Computed values

| Formula | System | Method | Remark | Result |
|---|---|---|---|---|
| a-InGaZnO4 (low density, 4.75 g/cc) | In atom (neighbours O at 2.05, 2.09, 2.10 and 2.16 Å; H at 2.25 Å; nearest metal Ga at 3.23 Å; 2.25 Å from the defect) at an O vacancy holding one H (charge 0; as H on metal; the missing O was bonded to 2 In and 1 Ga; nearest metals Ga at 1.6 Å, In at 2.3 Å, In at 3.2 Å, Ga at 3.3 Å and In at 3.6 Å) | LAK on r2SCAN geometries | a learned potential made the glass; this form is never the stable one in HSE06 | net s spin on the atom (in its PAW sphere) 0.010 electrons; net p spin on the atom (in its PAW sphere) 0.006 electrons; net d spin on the atom (in its PAW sphere) 0.001 electrons |
| α-cristobalite SiO2(101) with 4.9 single silanols per nm² | C atom (in C4H12NO3Si; bonded to 3 H and N; one of 2 alike) of the adsorbed product of the step O-SiMe2(NMe2)* + O3 → O-SiMe(NMe2)(CH2-OOOH)* (earlier: SiMe2(NMe2)2 binds at O-H and loses NMe2 as HNMe2), coverage 0.61 per nm² | r2SCAN ΔSCF on r2SCAN+rVV10 geometries | its lab check passed, but had no case like this; the product may have lower forms | core-level C 1s binding energy (from the vacuum level of the adsorbate-free surface, calibrated to one measured line) 291.19 eV |
| Ru(0001), with a quarter layer of O in hcp hollows (2×2) | surface Ru atom (bonded to 9 Ru, and to O of the adsorbate; 1.2 Å below the adsorbate-free surface's top heavy atom) beside intact adsorbed CO2, coverage 0.99 per nm² | r2SCAN on r2SCAN+rVV10 geometries | - | Bader charge of Ru (ground state) 0.09 e; Bader charge of Ru (with the core hole, counting its charge) -0.19 e |
| hydroxylated monoclinic HfO2(-111), with 2.3 terminal OH and 2.3 bridging OH per nm² | Si atom (in Cl3Si; bonded to 3 Cl, and to 2 O of the surface) of reacted SiCl4 (split into Cl3Si (on Hf and O) and Cl (on Hf)), coverage 0.76 per nm² | r2SCAN ΔSCF on r2SCAN+rVV10 geometries | its lab check passed, but had no case like this; other products may be lower | core-level Si 2p3/2 binding energy (from the vacuum level of the adsorbate-free surface, calibrated to one measured line) 108.53 eV |